We ran r²SCAN+rVV10 on Fm-3m MgO(100) on Fm-3m Rh(100) (remark: this method missed its lab check) and found that its electronic permittivity of the film along the normal is 3.02.

When rhombohedral YOF(01-12) on a tetragonal WSi2(110) substrate is calculated with r²SCAN+rVV10 (remark: this method missed its lab check), the electronic permittivity of the film along the normal is 3.31.

We ran r²SCAN+rVV10 on Fm-3m MgO(100) on P42/mnm IrO2(110) (remark: this method missed its lab check) and found that its electronic permittivity of the film along the normal is 3.02.

We ran r²SCAN+rVV10 on trigonal SiO2(10-10) on a hexagonal Ru(0001) substrate (remark: this method missed its lab check) and found that its electronic permittivity of the film along the normal is 2.43.

When orthorhombic CaZrO3(001) on a cubic Nb(110) substrate is calculated with r²SCAN+rVV10 (remark: this method missed its lab check), the electronic permittivity of the film along the normal is 4.29.

When tetragonal Zr3GeO8(001) on a tetragonal MoO2(001) substrate is calculated with r²SCAN+rVV10 (remark: this method missed its lab check), the electronic permittivity of the film along the normal is 4.55.